Computed values

formula	space group	system	method	remark	result
MnFe14Co	Cmmm	-	N12	-	mean density of states in a window of roughly ±0.4 eV centred on EF 1.026 states/eV per atom; spin polarisation of the electronic states near the Fermi level 26.27 %; maximum atom-resolved spin moment 2.236 μB
Sr2RuCo3Ge4	C222	Ir_{Co} defect (site 2 of 3), substituted fraction x = 1/9	DFT (PBEsol)	doubtful: it relaxed to a cell whose proportions differ from the given one's by over 8%	mean density of states in a window of roughly ±0.4 eV centred on EF 0.575 states/eV per atom
Zr2Si	I4/mcm	Y substituting for Zr, 25% Y	hybrid DFT (HSE06)	-	mean density of states in a window of roughly ±0.4 eV centred on EF 0.658 states/eV per atom
NbZn2Ga	P4/mmm	Ge_{Ga} defect, substituted fraction x = 1/8	hybrid DFT (HSE06)	-	mean density of states in a window of roughly ±0.4 eV centred on EF 0.183 states/eV per atom
Fr2KCdF6	I4/m	Br_{F} defect (site 1 of 2), substituted fraction x = 1/18	r²SCAN+D3(BJ)-ATM	doubtful: the average over energy may be far from the value at the Fermi level itself, and can even change the other way	mean density of states in a window of roughly ±0.4 eV centred on EF 0.646 states/eV per atom
Ti5W3C4	R3m	Hf substituting for W (site 3 of 3), 1 in 12	r²SCAN+D3(BJ)-ATM	doubtful: the average over energy may be far from the value at the Fermi level itself, and can even change the other way	mean density of states in a window of roughly ±0.4 eV centred on EF 0.632 states/eV per atom
ZrNbGe2Sb2	P4mm	neutral Nb-on-Zr antisite, 24-atom cell	OFR2	-	mean density of states in a window of roughly ±0.4 eV centred on EF 0.311 states/eV per atom
Fe3Pd2Ni2	P-1	-	HSE03	doubtful: the cells may be in different spin or electronic states, so their differences needn't come from the stated change	mean density of states in a window of roughly ±0.4 eV centred on EF 0.447 states/eV per atom; spin polarisation of the electronic states near the Fermi level -51.76 %; maximum atom-resolved spin moment 3.338 μB